When a bismuth atom occupying an antimony lattice site (Bi_Sb) in rhombohedral Ag4Sb2Sr (R-3m) (1 in 8) is calculated with LDA (remark: doubtful: it includes the strain energy of another functional's geometry), the substitution energy E_sub is 0.4 eV.

We ran r2SCAN on a hydrogen atom occupying a fluorine lattice site (H_F) in rutile magnesium fluoride (P4_2/mnm) (1 in 16) and found that its substitution energy E_sub is 5.4 eV.